First-principles data

orthorhombic Sc₂InN₃ (Immm) was studied in DFT-LDA, where its computed smallest direct gap equals 1.523 eV. rhombohedral Hg₄ZnS₅ (R3m) was studied in r2SCAN meta-GGA (remark: doubtful: the gap is so narrow that the bands may be crossed or inverted), where its computed smallest direct gap equals 0.104 eV.